Calculated properties

formula & system & functional & remark & result \\
\hline
bare (110)-oriented tungsten surface & surface W atom (bonded to 10 W, and to O and C of the adsorbate; level with the adsorbate-free surface's top heavy atom; one of 2 alike) beside reacted COS (split into CO (on W) and S (on W)), adsorbate coverage of 0.88 per nm² & r2SCAN ΔSCF on r2SCAN+rVV10 geometries & its lab check passed, but had no case like this; other products may be lower & W 4f7/2 core-level binding energy (CLBE, Fermi-level reference, aligned to one measured peak) 31.30 eV; W 4f7/2 BE shift from the substrate signal -0.09 eV; initial-state contribution to the W 4f7/2 core-level shift relative to the substrate peak 0.06 eV; final-state contribution to the W 4f7/2 core-level shift relative to the substrate peak -0.15 eV \\
(101) face of alpha-cristobalite SiO$_2$ carrying 4.9 hydroxyls per square nanometre as single silanols & W atom (bonded to 5 Cl, and to O of the surface) of intact adsorbed WCl5, adsorbate coverage of 0.61 per nm² & r2SCAN ΔSCF on r2SCAN+rVV10 geometries & its lab check passed, but had no case like this; its calibration, in a metal, may not carry over; about the mean of a spin-split line; less sure for a transition metal in a compound & BE(W 4f7/2) relative to E$_{vac}$ of the surface prior to adsorption (single-line experimental calibration) 41.03 eV \\